First-principles data

1. K6Na3GaSb4 (P63/mmc, #194), Mn replacing Ga (Mn(Ga)): r2SCAN+rVV10 with HSE06 band edges N_unpaired (q = +1) 3, N_unpaired (q = 0) 4, N_unpaired (q = -1) 5
2. ZnAs2O4 (P21/c), F on O's site, site 4e at 0.5 0.24 0.69: r2SCAN+rVV10 with HSE06 band edges N_unpaired (q = +1) 0.00, N_unpaired (q = 0) 1, N_unpaired (q = -1) 0.00
3. Zn4P6N12S (I-43m, #217), N-on-Zn antisite (N(Zn)): r2SCAN with HSE06 band edges N_unpaired (q = +2) 1, N_unpaired (q = +1) 0.00, N_unpaired (q = 0) 1, N_unpaired (q = -2) 1, N_unpaired (q = -3) 0.00
4. AuOF (R-3, #148), interstitial H atom (H(i)): r2SCAN with HSE06 band edges N_unpaired (q = +1) 0.00, N_unpaired (q = 0) 1
5. MgGa2Se2S2 (R-3m, #166), vacant Mg site (Va(Mg)): r2SCAN+rVV10 with HSE06 band edges N_unpaired (q = +2) 0.00, N_unpaired (q = 0) 0.00, N_unpaired (q = -1) 1, N_unpaired (q = -2) 0.00
6. Ba3ZnPtO6 (R-3c, #167), vacant Ba site (Va(Ba)): r2SCAN with HSE06 band edges (remark: further charges may be stable) N_unpaired (q = -1) 1, N_unpaired (q = -2) 0.00
7. Rb2Mg5As4 (Cmcm, #63), vacant Mg site (Va(Mg)), direct coordinates 0 0.01 0.25, Wyckoff symbol 4c: r2SCAN+rVV10 with HSE06 band edges N_unpaired (q = 0) 0.00, N_unpaired (q = -1) 1, N_unpaired (q = -2) 0.00
8. Ta2Pt3Se8 (Pbam), Br on Se's site, site 4h at 0.07 0.37 0.5: r2SCAN with HSE06 band edges (remark: further charges may be stable) N_unpaired (q = +1) 0.00, N_unpaired (q = 0) 1
9. ordered Ga0.5Al1.5O3 (R-3, #148), interstitial O (O(i)): r2SCAN with HSE06 band edges (remark: further charges may be stable) N_unpaired (q = +2) 0.00, N_unpaired (q = +1) 1, N_unpaired (q = 0) 0.00, N_unpaired (q = -2) 0.00
10. δ-GaSe (P63mc), I on Se's site, site 2a at 0 0 0.36: r2SCAN+rVV10 with HSE06 band edges N_unpaired (q = +1) 0.00, N_unpaired (q = 0) 1, N_unpaired (q = -1) 0.00
11. Zn3P2S8 (P-4n2, #118), Fe replacing Zn (Fe(Zn)), 4h site at (0, 0.5, 0.02): r2SCAN with HSE06 band edges (remark: further charges may be stable) N_unpaired (q = +1) 5, N_unpaired (q = 0) 4, N_unpaired (q = -1) 3, N_unpaired (q = -3) 5
12. K2NiF4-type Sr2SnO4 (I4/mmm, #139), Sb replacing Sn (Sb(Sn)): r2SCAN with HSE06 band edges N_unpaired (q = +1) 0.00, N_unpaired (q = 0) 1, N_unpaired (q = -1) 0.00
13. brannerite-type MgV2O6 (C2/m), interstitial V: r2SCAN with HSE06 band edges N_unpaired (q = +5) 0.00, N_unpaired (q = +4) 1, N_unpaired (q = +3) 0.00, N_unpaired (q = +2) 3, N_unpaired (q = +1) 0.00, N_unpaired (q = 0) 1
14. Sr2CaWO6 (I4/m, #87), vacant O site (Va(O)), Wyckoff 4e, x = 0, y = 0, z = 0.27: r2SCAN with HSE06 band edges (remark: further charges may be stable; The perfect crystal gains by a distortion that a defect or a carrier set off in another calculation, so it is probably unstable at 0 K, and these numbers are for the undistorted form) N_unpaired (q = +2) 0.00, N_unpaired (q = +1) 1, N_unpaired (q = 0) 0.00
15. HfO2 (P42/nmc, #137), interstitial C atom (C(i)): r2SCAN with HSE06 band edges N_unpaired (q = +4) 0.00, N_unpaired (q = +2) 0.00, N_unpaired (q = +1) 1, N_unpaired (q = 0) 0.00
16. Cu2SiSeS2 (Imm2, #44), Si-on-Cu antisite (Si(Cu)): r2SCAN with HSE06 band edges (remark: further charges may be stable) N_unpaired (q = +3) 0.00, N_unpaired (q = +1) 0.00, N_unpaired (q = 0) 1, N_unpaired (q = -1) 0.00
17. BaSi2O5 (C2/c), N on O's site, site 8f at 0.24 0.44 0.78: r2SCAN with HSE06 band edges N_unpaired (q = +1) 2, N_unpaired (q = 0) 1, N_unpaired (q = -1) 0.00
18. Janus SnSeS (P3m1, #156), vacant S site (Va(S)): r2SCAN+rVV10 with HSE06 band edges (remark: further charges may be stable) N_unpaired (q = +2) 0.00, N_unpaired (q = +1) 1, N_unpaired (q = 0) 0.00
19. ZnGaAlO4 (Imma), Mg on Ga's site: r2SCAN with HSE06 band edges (remark: further charges may be stable) N_unpaired (q = 0) 1, N_unpaired (q = -1) 0.00
20. Bi6ZnO7(PO4)2 (C2, #5), vacant Bi site (Va(Bi)), direct coordinates 0.07 1.01 0.92, Wyckoff symbol 4c: r2SCAN with HSE06 band edges (remark: further charges may be stable) N_unpaired (q = +2) 1, N_unpaired (q = +1) 2, N_unpaired (q = -3) 0.00
21. CaAl2SiO6 (Cc, #9), Si-on-Al antisite (Si(Al)), Wyck. 4a, frac. coords. 0.3 0.4 0.97: r2SCAN with HSE06 band edges N_unpaired (q = +1) 0.00, N_unpaired (q = 0) 1, N_unpaired (q = -1) 0.00
22. Mg2HfO4 (C2/m), interstitial Hf: r2SCAN with HSE06 band edges (remark: further charges may be stable) N_unpaired (q = +4) 0.00, N_unpaired (q = +3) 1, N_unpaired (q = +2) 0.00
23. B-Nb2O5 (C2/c), interstitial Li: r2SCAN with HSE06 band edges (remark: further charges may be stable) N_unpaired (q = +1) 0.00, N_unpaired (q = 0) 1
24. tetragonal scheelite BiVO4 (I41/a, #88), N replacing O (N(O)): r2SCAN with HSE06 band edges N_unpaired (q = +3) 0.00, N_unpaired (q = +2) 1, N_unpaired (q = +1) 0.00, N_unpaired (q = -1) 0.00